Computed values

## monoclinic HfO$_2$ (#14), S$_\text{O}$ center, O site with Hf coordination number 3 and average bond distance 2.08 Å, supercell moment 1 μB for charge +1, 0 μB for charge 0
DD-r²SCAN results
remark: it has rearranged away from the named sites; one charge is never the lowest (negative U); such barriers missed their lab check, and real ones can be far lower
classical electron trapping barrier from configuration-coordinate potential energy curves, defect charge +1 before capture: 1.44 eV
Marcus barrier for conduction-band electron capture by the +1 charge state: 2.16 eV

## diamond cubic Si, Hf$_\text{i}$ center, spin state with total moment 3 μB for defect charge +1 and 2 μB for defect charge 0
r2SCAN results
remark: the spin is unsure; from an extrapolated curve; such barriers missed their lab check, and real ones can be far lower
classical electron trapping barrier from configuration-coordinate potential energy curves, defect charge +1 before capture: 0.16 eV

## beta-Si$_3$N$_4$, Ir$_\text{Si}$ center, spin state with total moment 0 μB for defect charge -3 and 1 μB for defect charge -4
r2SCAN results
remark: an unsure charge correction; such barriers missed their lab check, and real ones can be far lower
classical electron trapping barrier from configuration-coordinate potential energy curves, defect charge -3 before capture: 0.01 eV
Marcus barrier for conduction-band electron capture by the -3 charge state: 0.01 eV
activation barrier for capture of a hole at charge -4, Marcus model: 1.61 eV

## 4H-SiC (#186), N$_\text{C}$-H$_\text{i}$, C_k site, net magnetic moment 1 μB when the charge is +1 and 0 μB when it is 0
DD-r²SCAN results
remark: one charge is never the lowest (negative U); such barriers missed their lab check, and real ones can be far lower
classical electron trapping barrier from configuration-coordinate potential energy curves, defect charge +1 before capture: 1.62 eV
Marcus barrier for conduction-band electron capture by the +1 charge state: 1.47 eV
ΔE$_b$ for hole capture, q = 0 (classical, from potential energy curves along the configuration coordinate): 0.00 eV
activation barrier for capture of a hole at charge 0, Marcus model: 0.01 eV

## alpha-quartz SiO2 (P3221), Hf on Si's site next to interstitial H, net spin 1 μB at charge 0 and 0 μB at charge -1, in a metastable form at charge 0
HSE06 results
remark: one charge is never the lowest (negative U); one vibration describes it poorly; such barriers missed their lab check, and real ones can be far lower
classical electron trapping barrier from configuration-coordinate potential energy curves, defect charge 0 before capture: 0.15 eV
Marcus barrier for conduction-band electron capture by the 0 charge state: 0.15 eV
ΔE$_b$ for hole capture, q = -1 (classical, from potential energy curves along the configuration coordinate): 1.35 eV
activation barrier for capture of a hole at charge -1, Marcus model: 0.17 eV